With ωB97M-V//ωB97X-D3(BJ), we obtain for gaseous MoO2Cl2(OH2) (name: aquadichlorodioxomolybdenum) a Mo 4d component of the MO hosting the attached electron after dissociation of the anion of 60 %, a Cl 3p component of the MO hosting the attached electron after dissociation of the anion of 18 %, an O 2p component of the MO hosting the attached electron after dissociation of the anion of 16 %, an excess-electron MO character beyond the occupied free-atom AO shells in the dissociated anion of 5 % and a r_rms of the excess-electron orbital (fragmented anion) of 1.6 Å.

With ωB97M-V//ωB97X-D3(BJ), we obtain for gaseous MoCl5(NHtBu) (name: (tert-butylamido)pentachloromolybdenum) a Mo 4d component of the MO hosting the attached electron after dissociation of the anion of 69 %, a Cl 3p component of the MO hosting the attached electron after dissociation of the anion of 28 % and a r_rms of the excess-electron orbital (fragmented anion) of 1.6 Å.